{"compound": "V3C", "space_group": "Pnma, #62", "method": "r²SCAN", "volume [A^3/atom]": 11}